Simulation summary

We ran r2SCAN on a thin film exposing the (101) face of Ti3Mo2Zn (approx. thickness: 9 Å, orientation: {310} (parent cubic basis)) and found that its WF is 3.36 eV. When the (110) surface plane of monoclinic TaW5 [C2/m] (film thickness 12.0 Å) is calculated with optPBE-vdW, the WF is 4.29 eV. When the (11-20) surface plane of rhombohedral BaCaIrGa [R3m] (film thickness 8.6 Å) is calculated with SOGGA, the WF is 2.76 eV. When the (110) surface of La2RuPd [Fm-3m] (10.1 Å film) is calculated with r2SCAN, the WF is 2.85 eV.